{"formula": "IrCaP", "sg": "Pmc21, #26", "xc": "PET-OMat-S (machine-learned potential)", "G_H [GPa]": 36.75, "isotropic Young's modulus in the Voigt–Reuss–Hill (VRH) scheme [GPa]": 97.74, "ω_max(Γ) of the simulation cell [cm^-1]": 481.5, "ν (Hill average)": 0.330, "longitudinal sound speed in the polycrystalline material [km s⁻¹]": 4.424, "polycrystalline shear wave velocity [km s⁻¹]": 2.230}
{"formula": "Li4CaP2", "sg": "Cmmm, #65", "xc": "PET-MAD-S 1.6 (machine-learned potential)", "G_H [GPa]": 26.35, "isotropic Young's modulus in the Voigt–Reuss–Hill (VRH) scheme [GPa]": 62.99, "ν (Hill average)": 0.195, "longitudinal sound speed in the polycrystalline material [km s⁻¹]": 6.436, "polycrystalline shear wave velocity [km s⁻¹]": 3.962, "Θ_D (elastic) [K]": 493.5}
{"formula": "Zr4N3O", "sg": "Cmmm, #65", "xc": "SevenNet-l3i5 (machine-learned potential)", "G_H [GPa]": 95.79, "isotropic Young's modulus in the Voigt–Reuss–Hill (VRH) scheme [GPa]": 252.6, "ν (Hill average)": 0.319, "longitudinal sound speed in the polycrystalline material [km s⁻¹]": 7.098, "polycrystalline shear wave velocity [km s⁻¹]": 3.663, "Θ_D (elastic) [K]": 529.0}
{"formula": "Sc4PAsBi2", "sg": "Imma, #74", "case": "ordering with C2/m symmetry, 62% of pairs unlike", "xc": "PET-MAD-S 1.6 (machine-learned potential)", "G_H [GPa]": 45.48, "isotropic Young's modulus in the Voigt–Reuss–Hill (VRH) scheme [GPa]": 112.9, "ω_max(Γ) of the simulation cell [cm^-1]": 292.7, "energy relative to the P2/m ordering with 46% unlike pairs [meV atom⁻¹]": 52.08, "ν (Hill average)": 0.241, "longitudinal sound speed in the polycrystalline material [km s⁻¹]": 4.596}
{"formula": "Hf2SnSrO6", "sg": "P4/mmm, #123", "xc": "SevenNet-0 (machine-learned potential)", "G_H [GPa]": 83.58, "isotropic Young's modulus in the Voigt–Reuss–Hill (VRH) scheme [GPa]": 215.6, "elastic stiffness coefficient c11 [GPa]": 327.3, "elastic stiffness coefficient c12 [GPa]": 96.57, "elastic stiffness coefficient c13 [GPa]": 91.21, "elastic stiffness coefficient c33 [GPa]": 324.4}
{"formula": "Ir3MoSc4", "sg": "I4/mmm, #139", "xc": "PET-OMat-S (machine-learned potential)", "G_H [GPa]": 54.09, "isotropic Young's modulus in the Voigt–Reuss–Hill (VRH) scheme [GPa]": 144.2, "elastic stiffness coefficient c11 [GPa]": 224.8, "elastic stiffness coefficient c12 [GPa]": 104.9, "elastic stiffness coefficient c13 [GPa]": 103.8, "elastic stiffness coefficient c33 [GPa]": 223.9}
{"formula": "Al4Ti", "sg": "I4/m, #87", "xc": "PET-MAD-S 1.6 (machine-learned potential)", "G_H [GPa]": 45.60, "isotropic Young's modulus in the Voigt–Reuss–Hill (VRH) scheme [GPa]": 116.2, "elastic stiffness coefficient c11 [GPa]": 120.3, "elastic stiffness coefficient c12 [GPa]": 59.60, "elastic stiffness coefficient c13 [GPa]": 73.49, "elastic stiffness coefficient c33 [GPa]": 115.9}
{"formula": "CdAg2S2", "sg": "P21/c, #14", "xc": "PET-OMAD-S (machine-learned potential)", "G_H [GPa]": 12.52, "isotropic Young's modulus in the Voigt–Reuss–Hill (VRH) scheme [GPa]": 35.37, "ν (Hill average)": 0.412, "longitudinal sound speed in the polycrystalline material [km s⁻¹]": 3.563, "polycrystalline shear wave velocity [km s⁻¹]": 1.376, "Θ_D (elastic) [K]": 172.0}
{"formula": "Al4InSb2As3", "sg": "I-4m2, #119", "xc": "DFT (LDA)", "G_H [GPa]": 35.06, "isotropic Young's modulus in the Voigt–Reuss–Hill (VRH) scheme [GPa]": 88.76, "elastic stiffness coefficient c11 [GPa]": 117.2, "elastic stiffness coefficient c12 [GPa]": 25.80, "elastic stiffness coefficient c13 [GPa]": 47.13}
{"formula": "Al2MgP2", "sg": "P63/mmc, #194", "xc": "PET-OMAD-S (machine-learned potential)", "G_H [GPa]": 38.80, "isotropic Young's modulus in the Voigt–Reuss–Hill (VRH) scheme [GPa]": 98.45, "elastic stiffness coefficient c11 [GPa]": 136.4, "elastic stiffness coefficient c12 [GPa]": 39.66, "elastic stiffness coefficient c13 [GPa]": 38.29, "elastic stiffness coefficient c33 [GPa]": 133.5}
{"formula": "Sn4AuCuZrHf", "sg": "Pmm2, #25", "xc": "MACE-MPA-0 (machine-learned potential)", "G_H [GPa]": 35.80, "isotropic Young's modulus in the Voigt–Reuss–Hill (VRH) scheme [GPa]": 96.42, "ν (Hill average)": 0.347, "longitudinal sound speed in the polycrystalline material [km s⁻¹]": 3.911, "polycrystalline shear wave velocity [km s⁻¹]": 1.895, "Θ_D (elastic) [K]": 230.1}
{"formula": "Pt7LuCa2P3", "sg": "I-4m2, #119", "xc": "MACE-MPA-0 (machine-learned potential)", "G_H [GPa]": 40.54, "isotropic Young's modulus in the Voigt–Reuss–Hill (VRH) scheme [GPa]": 110.6, "elastic stiffness coefficient c11 [GPa]": 186.9, "elastic stiffness coefficient c12 [GPa]": 107.6, "elastic stiffness coefficient c13 [GPa]": 101.8, "elastic stiffness coefficient c33 [GPa]": 221.9}
{"formula": "InGa3PNSb2", "sg": "Pmm2", "xc": "PET-OMAD-S (machine-learned potential)", "G_H [GPa]": 23.58, "isotropic Young's modulus in the Voigt–Reuss–Hill (VRH) scheme [GPa]": 63.60, "ν (Hill average)": 0.349, "H_V (empirical estimate) [GPa]": 3.561, "longitudinal sound speed in the polycrystalline material [km s⁻¹]": 4.218, "polycrystalline shear wave velocity [km s⁻¹]": 2.033}
{"formula": "BiAuS", "sg": "P1, #1", "xc": "DFT-PBEsol", "G_H [GPa]": 6.96, "isotropic Young's modulus in the Voigt–Reuss–Hill (VRH) scheme [GPa]": 19.58, "ν (Hill average)": 0.406, "longitudinal sound speed in the polycrystalline material [km s⁻¹]": 2.166, "polycrystalline shear wave velocity [km s⁻¹]": 0.860, "Θ_D (elastic) [K]": 98.22}
{"formula": "RuCo2Ni", "sg": "Cm", "xc": "PET-OMat-S (machine-learned potential)", "G_H [GPa]": 103.5, "isotropic Young's modulus in the Voigt–Reuss–Hill (VRH) scheme [GPa]": 258.5, "ν (Hill average)": 0.250, "longitudinal sound speed in the polycrystalline material [km s⁻¹]": 5.591, "polycrystalline shear wave velocity [km s⁻¹]": 3.230, "Θ_D (elastic) [K]": 471.2}
{"formula": "Cd2Hg2S2TeSe", "sg": "P1, #1", "xc": "Stillinger-Weber (force field)", "G_H [GPa]": 24.42, "isotropic Young's modulus in the Voigt–Reuss–Hill (VRH) scheme [GPa]": 63.78, "ω_max(Γ) of the simulation cell [cm^-1]": 354.2, "relative energy E_rel (reference: R3m ordering) [meV atom⁻¹]": -11.00, "ν (Hill average)": 0.306, "longitudinal sound speed in the polycrystalline material [km s⁻¹]": 3.608}